Simulation summary

With LDA+U, we obtain for Mg₂Al₂Se₃Te₂ [P3̄m1] a hole effective mass (harmonic mean over directions) of 0.549 mₑ.
Calculations on SrCa₂TeO₆ [R3̄] with r²SCAN+D4 yield a hole effective mass (harmonic mean over directions) of 2.716 mₑ.
Calculations on LuScTi2O7 [C2] with TASK (remark: doubtful) yield a hole effective mass (harmonic mean over directions) of 1.850 mₑ.
Calculations on In₄AlP₅ [Imm2] with GGA-PBEsol yield a hole effective mass (harmonic mean over directions) of 0.186 mₑ, a G_Hill of 34.58 GPa, a Hill Young's modulus E_H of 89.16 GPa, a highest zone-center phonon frequency of the computed cell of 413.2 1/cm, a Poisson's ratio from the Hill-averaged bulk and shear moduli of 0.289 and an empirical-model Hv of 5.222 GPa.
With mTASK, we obtain for Sr₃SSe₂ [P3̄m1] a hole effective mass (harmonic mean over directions) of 0.654 mₑ.
When CuInS2 (roquesite, I-42d) is measured, the hole mass is 1.3 m_e (Hall effect). With rSCAN, we obtain for CuAu-type CuInS₂ a hole effective mass (harmonic mean over directions) of 0.215 mₑ.
Calculations on Au₃TaSeTe₃ [R3m] with GGA-PBEsol yield a hole effective mass (harmonic mean over directions) of 0.273 mₑ, a G_Hill of 17.64 GPa, a Hill Young's modulus E_H of 44.73 GPa, a C11 of 54.38 GPa and a C12 of 20.96 GPa.
Calculations on Cu₂CaCl₄ [P4̄2m] with GFN1-xTB (tight binding) (remark: doubtful) yield a hole effective mass (harmonic mean over directions) of 4.900 mₑ.
Calculations on Cs₂CaClI₃ [Immm] with r²SCAN-L (remark: doubtful) yield a hole effective mass (harmonic mean over directions) of 1.653 mₑ.
With HSE06, we obtain for YGa₄BN₆ [P3m1] (remark: doubtful) a hole effective mass (harmonic mean over directions) of 1.071 mₑ.
Calculations on Hg2Mg3S4Se [R3m] with r²SCAN+D4 yield a hole effective mass (harmonic mean over directions) of 0.318 mₑ.
With r²SCAN, we obtain for InGaS₂ [Pmn2₁] a hole effective mass (harmonic mean over directions) of 0.810 mₑ.